LiCuB2Se4 (I-4) by HSE06 hybrid DFT → cell volume per atom 17.2 Å³ per atom